Simulation summary

Crystal, Case, Functional, Hirshfeld charge of the nickel atom [e], Hirshfeld charge on the vinyltrimethylsilane ligand [e], Hirshfeld fragment charge of each CO ligand [e]
gaseous Ni(vtms)(CO)3, name: tricarbonyl(vinyltrimethylsilane)nickel, ωB97X-D3(BJ), -0.04, 0.03, 0.01